According to r2SCAN molecular dynamics, one impact of a neutral 75 eV Ar atom on Si(100)-2×1 fully covered by Cl-Si-Si-Cl dimers (incident along the normal, aimed at a point 0.1 Å from the middle of the widest gap between the top atoms, on a line that passes 1.90 Å from Si 1.2 Å below the top and 0.15 Å from Si 2.5 Å below the top, slab at 0 K, depths below the host's highest atom, negative above it) (remark: one trajectory, not a mean) has a distance from the projectile to the nearest atom at 523.4 fs of 2.89 Å.